Calculated properties

formula  space group  system  theory  remark  result
cubic trinickel silicide (Ni3Si)  Pm-3m  substitutional Zn on the Ni site, 1 out of 24  r2SCAN  -  N(E) within ~0.4 eV of EF 0.472 states/eV per atom
tetragonal tungsten hemiboride (W2B)  I4/mcm  substitutional Fe on the W site, with 25% iron  BEEF-vdW  -  N(E) within ~0.4 eV of EF 0.610 states/eV per atom; spin polarisation of the electronic states near the Fermi level -26.28 %; net magnetic moment of the simulation cell (spin only) 1.191 Bohr magnetons; max. atomic spin moment ms 1.290 Bohr magnetons
hexagonal V5Cr  P63/mmc  neutral vanadium vacancy (12-fold site), calculated in a cell of 36 atoms  BEEF-vdW  -  N(E) within ~0.4 eV of EF 0.944 states/eV per atom
fluorite plutonium(IV) oxide  -  neutral O vacancy, calculated in a cell of 24 atoms  PBEsol  doubtful  N(E) within ~0.4 eV of EF 1.272 states/eV per atom; spin polarisation of the electronic states near the Fermi level 100 %
Pt8Cu  I4/mmm  neutral H interstitial, 27-atom cell  PBEsol  -  N(E) within ~0.4 eV of EF 1.214 states/eV per atom
hexagonal LaIrAl  P-62m  substitutional Ga on the Al site, with 11.1% gallium  r2SCAN-L  -  N(E) within ~0.4 eV of EF 0.691 states/eV per atom
Mn3ReAl2  Amm2  -  HSE06  -  N(E) within ~0.4 eV of EF 0.456 states/eV per atom
hexagonal Mg3Ru2Ga3  P-62m  substitutional Co on the Ru site, 1 out of 6  WC  -  N(E) within ~0.4 eV of EF 0.504 states/eV per atom
rhombohedral Nb2VN3  R32  neutral Nb-on-vanadium antisite defect, calculated in a cell of 24 atoms  vdW-DF-cx  -  N(E) within ~0.4 eV of EF 0.175 states/eV per atom
tetragonal YPd5Ga  P4/mmm  -  vdW-DF-cx  -  N(E) within ~0.4 eV of EF 0.456 states/eV per atom
hexagonal Au3Ag2Bi3  P63/mcm  substitutional In on the Ag site, 1 out of 8  r2SCAN  -  N(E) within ~0.4 eV of EF 0.361 states/eV per atom
tetragonal SrHfIr2Al  I-4m2  neutral Ir vacancy, calculated in a cell of 25 atoms  PBEsol  -  N(E) within ~0.4 eV of EF 0.549 states/eV per atom